[r2SCAN] Sr2Ir4SnSb3 (space group No. 115), neutral Sr vacancy (VSr), 30 atoms/cell: average nearest-neighbor outward relaxation at the defect site = -0.012 Å, maximum atomic displacement in the host lattice = 0.075 Å
[HISS] NaPbIrH6 (110) surface (space group No. 216), 10.4-Å-thick slab: valence band maximum below the vacuum level = 5.7 eV
[r2SCAN+D3(BJ)-ATM] Mg5Ta3N8 (space group R-3m), neutral Mg vacancy (site 1 of 3), 32-atom cell, from the pure elements: formation enthalpy = 3.7 eV
[r2SCAN+SOC] YIrBi (space group No. 157): density of states within about 0.4 eV of the Fermi energy = 0.461 states/eV per atom